Calculated properties

| Compound | Space group | measured | Theory | Result |
|---|---|---|---|---|
| Ruddlesden-Popper Sr3Fe2O6 | I4/mmm | - | r2SCAN+U | incompressibility 122 GPa |
| RhSrF5 | C2/c | - | r2SCAN meta-GGA | electric field gradient (EFG) V_zz at strontium nuclei -2.94 ×10²¹ V/m²; η of the EFG at Sr 0.31; Sr quadrupolar coupling constant C_Q (absolute value) 21.7 MHz; frequency of the uppermost Sr NQR line 3.59 MHz; electric field gradient (EFG) V_zz at rhodium nuclei -11.4 ×10²¹ V/m²; η of the EFG at Rh 0.93 |
| orthorhombic MnCu2GeS4 | - | - | r2SCAN meta-GGA | magnetic moment 0.00 μB/atom |
| Sc8C3ON3 | R-3m | - | r2SCAN meta-GGA | C11 316 GPa; C12 101 GPa; C13 98.5 GPa; C33 315 GPa; C44 126 GPa; C14 -0.5 GPa |
| UTl2GeTe4 | P2/m | - | r2SCAN+rVV10 | electron density-of-states effective mass 4.2 m0; effective density of states in the conduction band at 300 K 2.1e+20 cm^-3; energy offset of the next same-spin conduction band 0.23 eV; hole effective mass 1.2 m0; hole density-of-states effective mass 3.9 m0; effective density of states for holes at T = 300 K 1.9e+20 cm^-3 |
| TaCs2Cl6 | Fm-3m | formation enthalpy -1711 kJ/mol (single crystal, 298 K) | r2SCAN+rVV10 | E_f -2.04 eV/atom |
| ThLa2CaN4 | I4/mmm | - | r2SCAN meta-GGA | La 5d orbital occupancy per atom 1.5; mean energy of the filled lanthanum 5d states measured from the valence band edge -1.90 eV; La 4f orbital occupancy per atom 0.2; mean energy of the filled lanthanum 4f states measured from the valence band edge -1.39 eV; Th 6d orbital occupancy per atom 1.9; mean energy of the filled thorium 6d states measured from the valence band edge -1.96 eV |
| MoSr2K3O6 | C2/m | - | r2SCAN+U shifted to the HSE06 gap | computed blueshift of the absorption onset from the bandgap 0.02 eV; direct absorption edge (α = 10 μm⁻¹) 3.94 eV; α_direct at λ = 589 nm 3.3 per μm; ideal PCE at 0.5 μm absorber thickness (direct transitions only) 7.5 % |
| SrNi5P3 | Cmcm | - | r2SCAN meta-GGA | interband ε_2 at 0.5 eV 61; interband ε_2 at 0.75 eV 36; interband ε_2 at 1 eV 31; interband ε_2 at 1.25 eV 27; interband ε_2 at 1.5 eV 24; interband ε_2 at 2 eV 18 |
| Ca4Mg3Zn | P4/mmm | - | r2SCAN meta-GGA | C11 42.8 GPa; C12 17.7 GPa; C13 25.3 GPa; C33 33.5 GPa; C44 31.0 GPa; C66 22.5 GPa |
| K2Na2P4O12·2H2O | P-1 | - | r2SCAN meta-GGA | E_f -2.11 eV/atom |
| C21H12 | R3c | - | HSE06 hybrid DFT | computed bandgap 3.60 eV |
| PbHgPuBr6 | P312 | - | r2SCAN+rVV10 | E_f -1.18 eV/atom |
| SnSc4Te4 | C2/m | - | r2SCAN+rVV10 | resistivity–mean free path product along the worst axis 111 ×10⁻¹⁶ Ω m² |
| PdYSr2O6 | P21/c | - | r2SCAN meta-GGA | mean atomic volume 13.7 A^3/atom |
| GaPtGe | F-43m | - | r2SCAN meta-GGA | Pt 5d partial density of states at the Fermi level per eV per Pt atom 0.15; Ga 4s partial density of states at the Fermi level per eV per Ga atom 0.051; Ga 4p partial density of states at the Fermi level per eV per Ga atom 0.25; Ge 4s partial density of states at the Fermi level per eV per Ge atom 0.044; Ge 4p partial density of states at the Fermi level per eV per Ge atom 0.38 |
| NaEuSe2O8 | P-1 | - | r2SCAN shifted to the HSE06 gap | index of refraction at 589 nm along a principal axis tilted 24° from b 1.78; refractive index at 53° from [001] at a wavelength of 589 nm 1.80; refractive index at 589 nm for light polarized at 40° to a 1.86 |
| La2Cu4Ga3Al | P-4m2 | - | r2SCAN meta-GGA | mean atomic volume 18.4 A^3/atom |
| Ga3Co2Y3 | Cmcm | - | r2SCAN meta-GGA | E_f -0.51 eV/atom |
| PuTmBaO6 | P-31c | - | r2SCAN meta-GGA | ab-plane hole mass 6.0 m0; m_h* along c 2.2 m0 |
| CuPd6Mg5 | Immm | - | r2SCAN meta-GGA | free-carrier plasma frequency 6.26 eV; Fermi-surface rms average of v_F 8.47 ×10⁵ m/s; figure of merit ρ_0λ 11.1 ×10⁻¹⁶ Ω m²; smallest principal plasma frequency 4.87 eV; largest intraband plasma frequency 6.94 eV; electrical resistivity times electron mean free path (ρ·λ) for transport along the best axis 9.13 ×10⁻¹⁶ Ω m² |
| Zn2RuCr | P4mm | - | r2SCAN meta-GGA | shear modulus 71.7 GPa; Young modulus 185 GPa; Poisson ratio 0.29; mass per unit volume 8.74 g cm⁻³; hydrostatic bulk modulus 147 GPa; universal elastic anisotropy index 2.0 |
| Mg3Au2Zn4 | C2/m | - | r2SCAN meta-GGA | DOS at E_F 0.32 per eV per atom |
| HfCr2K3Se6 | C2/m | - | r2SCAN+rVV10 | chromium site moment 3.32 Bohr magnetons; hafnium site moment 0.06 Bohr magnetons |